K7O2I2Cl (I4/mmm) / r2SCAN with spin–orbit coupling / r2SCAN gap with the coupling 1.67 eV